{"formula": "FK2O3V", "sg": "Pnma, no. 62", "xc": "r2SCAN", "net magnetic moment μ [Bohr magnetons per atom]": 0.00}